Calculated properties

[HSE06] PtZn (F-43m, #216): calculated band gap E_g = 0.00 eV